[MACE-MPA-0+D3(BJ) (machine-learned potential)] AgCdInSe3 (space group Cm), (010) surface, 10.7 Å film: γ_surf = 0.45 J/m2
[rev-vdW-DF2] Ba2PtGa(11-20) surface (space group R3m), 9.0 Å thin film (remark: doubtful: it includes the strain energy of another functional's geometry): γ_surf = 0.53 J/m2
[HSE06 hybrid DFT] Nb4V2Mo3(11-20) surface (space group P-3m1), 9.0 Å thin film (remark: doubtful: it includes the strain energy of another functional's geometry): γ_surf = 2.65 J/m2
[PET-OMat-S (machine-learned potential)] Mn2Fe3Ni2(1 0 0) surface (space group C2/m), 14.8 Å thin film (remark: not the ground state): γ_surf = 2.38 J/m2